Calculated properties

- HfAs2 (space group P4/nmm): DFT-r2SCAN CIELAB lightness L* 78, CIE 1976 a* coordinate -3, color parameter b* 1, C* value in CIELAB color space 3